{"formula": "HfNi4P2", "sg": "P42/mnm", "case": "(001) surface, 3.5 Å film", "xc": "MACE-MPA-0 (machine-learned potential)", "surface energy [J/m2]": 1.84}
{"formula": "GePdTe", "sg": "P213", "xc": "optB86b-vdW", "density of states within about 0.4 eV of the Fermi level [states/eV per atom]": 0.344}
{"formula": "scandium aluminum germanide ScAlGe", "case": "(100) thin film, thickness ≈ 8 Å, indices referred to the ordered cell, Ga substituted for the outermost Al", "xc": "HSE06", "density of states within about 0.2 eV of the Fermi level [states/eV per atom]": 0.355}
{"formula": "mercury zinc telluride HgZn5Te6", "sg": "R3", "case": "Sb_Te (site 2 of 4), 1 in every 12 substituted", "xc": "HSE06", "remark": "doubtful", "calculated widest gap near the Fermi level [eV]": 1.436}
{"formula": "scandium indium aluminum nitride Sc3InAl2N6", "sg": "P-3m1", "xc": "HSE06", "calculated widest gap near the Fermi level [eV]": 2.294, "calculated gap between filled and empty levels [eV]": 2.294}
{"formula": "silver zinc indium sulfide AgZn3InS5", "sg": "P1", "case": "Mg_Zn (site 1 of 6), 1 in every 12 substituted", "xc": "r2SCAN", "calculated widest gap near the Fermi level [eV]": 1.796, "calculated gap between filled and empty levels [eV]": 1.796}
{"formula": "intermetallic Pt5Cu", "sg": "P4/mmm", "case": "C_i⁰, 24-atom host supercell", "xc": "r2SCAN+D3(BJ)", "density of states within about 0.4 eV of the Fermi level [states/eV per atom]": 1.081}
{"formula": "intermetallic Zr3NbCu2", "sg": "P4/mmm", "case": "Sc_Nb, 1 in every 4 substituted", "xc": "PET-MAD-S 1.6 (machine-learned potential)", "substitution energy [eV]": 0.12}
{"formula": "intermetallic Co2PtCu2", "sg": "Immm", "xc": "PBEsol", "volume [Å³/atom]": 11.8}
{"formula": "(100) intermetallic La2Pd2Cu surface", "sg": "Immm", "case": "4.5-Å-thick slab", "xc": "HSE06", "work function [eV]": 2.85}
{"formula": "intermetallic MnIr3", "sg": "I4/mmm", "case": "Mg_Mn, 1 in every 8 substituted", "xc": "r2SCAN+rVV10", "density of states within about 0.4 eV of the Fermi level [states/eV per atom]": 0.769, "spin polarisation near the Fermi level [%]": 1.88, "net spin moment of the cell [μB]": 3.001, "largest spin moment on one atom [μB]": 3.547}
{"formula": "FeCoNi4", "sg": "Pmm2", "xc": "PET-OMat-S (machine-learned potential)", "volume [Å³/atom]": 10.9}
{"formula": "intermetallic Hf4Ir3Zn", "sg": "I4/mmm", "case": "Ir_Zn⁰, 32-atom host supercell", "xc": "r2SCAN", "mean outward shift of the defect site's first shell of neighbours [Å]": 0.010, "largest shift of a host atom [Å]": 0.178}
{"formula": "intermetallic CoAuCuSn3", "sg": "P-3m1", "xc": "PBEsol", "density of states within about 0.4 eV of the Fermi level [states/eV per atom]": 0.508}
{"formula": "Mn2FeB2", "sg": "P4/mbm", "case": "(101) surface, 5.1 Å film", "xc": "MACE-MPA-0 (machine-learned potential)", "surface energy [J/m2]": 3.12}
{"formula": "scandium tungsten bismuth oxide Sc2WBiO8", "sg": "Cmmm", "xc": "PBEsol", "density of states within about 0.4 eV of the Fermi level [states/eV per atom]": 0.113}